monoclinic HfO2 (space group P21/c), N on O's site next to Ti on Hf's site, charge 0, spin 1/2, on the O site with 3 Hf at a mean 2.08 Å, about C1 symmetry, nucleus: Hf with 6 O at 2.04 to 2.24 Å and 1 N at 2.16 Å, 2.16 Å from the atom with the most spin; hybrid DFT (HSE06) (remark: hardly checked against measurements for such a metal; this charge is never the stable one; the isotropic part lacks core polarization); isotropic hyperfine coupling constant of ¹⁷⁷Hf: -18.4 MHz; ¹⁷⁷Hf anisotropic hyperfine parameter b (A∥ = a + 2b): 1.24 MHz